First-principles data

At the r²SCAN-D4//ωB97X-D3(BJ) level, the gas-phase dissociative electron attachment e⁻ + RuH(PF3) → RuH + PF3⁻ (remark: not checked against measurements) shows a thermodynamic threshold energy at 0 K of 2.43 eV.
At the ωB97M-V//ωB97X-D3(BJ) level, the gas-phase dissociative ionization e⁻ + BCl2(OEt) → BCl(OEt) + Cl⁺ + 2 e⁻ (remark: not checked against measurements) shows a thermodynamic threshold energy at 0 K of 18.23 eV.